Crystal, Symmetry, Case, observed, Theory, Computed band gap Eg [eV]
Pt5Al(1 1 0) surface, P4/mmm, 3.9 Å thick film, -, hybrid DFT (HSE06), 0.00
4H-Ag, P63/mmc, "(10-11) surface, 9.0 Å film", "bulk Ag (Fm-3m): band gap = 0 eV (a metal, no gap)", DFT (r2SCAN), 0.00
MnTe2, Pa-3, -, -, hybrid DFT (HSE06), 0.00
HfZr2Se2Te4, Cm, "2D form, 1L", -, HSE03, 0.15